At the r2SCAN+SOC level, W substituting for Pt in A15 Nb3Pt (Pm-3n) (1 in 8) shows a ΔE<sub>sub</sub> of 1.18 eV.
According to N12, the Sn<sub>Si</sub> defect in Y<sub>2</sub>Pd<sub>5</sub>Si<sub>2</sub> (P4/mmm, No. 123) (1 out of 8) (remark: doubtful: it includes the strain energy of another functional's geometry) has a ΔE<sub>sub</sub> of 1.31 eV.
At the r2SCAN+D3(BJ) level, the Br<sub>S</sub> defect (next to 4 Zn) in MgZn<sub>2</sub>S<sub>3</sub> (P31m, No. 157) (1 out of 18) (remark: doubtful: it includes the strain energy of another functional's geometry) shows a ΔE<sub>sub</sub> of 2.43 eV.
At the LDA level, the Sb<sub>As</sub> defect in Sc<sub>3</sub>AsS<sub>2</sub> (P-3m1, No. 164) (1 out of 4) shows a ΔE<sub>sub</sub> of 1.40 eV.
At the HSE06 level, the O<sub>F</sub> defect in Cs<sub>2</sub>CaMnF<sub>6</sub> (Fm-3m, No. 225) (1 out of 18) shows a ΔE<sub>sub</sub> of 3.00 eV.
According to PBEsol, Li substituting for Ga in CaZn3Ga (I4mm) (1 in 5) has a ΔE<sub>sub</sub> of 0.92 eV.
According to PET-OMat-S (machine-learned potential), the Al<sub>Si</sub> defect (9-fold site) in Zr<sub>5</sub>Si<sub>3</sub> (Fmmm, No. 69) (1 out of 12) has a ΔE<sub>sub</sub> of 1.49 eV.
According to SevenNet-0 (machine-learned potential), Sn substituting for Ti (site 2 of 2) in Ti4MnSe8 (R-3m) (1 in 16) has a ΔE<sub>sub</sub> of 2.29 eV.
At the SevenNet-0 (machine-learned potential) level, the Re<sub>Cu</sub> defect in T′-lanthanum copper oxide (1 out of 5) shows a ΔE<sub>sub</sub> of -0.59 eV.
According to PBEsol, the Rb<sub>Ba</sub> defect in BaMg<sub>2</sub>AgGa (I4mm, No. 107) (1 out of 5) has a ΔE<sub>sub</sub> of 1.46 eV.
At the PBEsol level, Ag substituting for Ir in Y4IrIn (F-43m) (1 in 4) shows a ΔE<sub>sub</sub> of 1.50 eV.
At the MACE-MPA-0 (machine-learned potential) level, Hg substituting for Ga (site 2 of 6) in a sheet of Ga6Te5Se (1 in 18) shows a ΔE<sub>sub</sub> of 0.69 eV.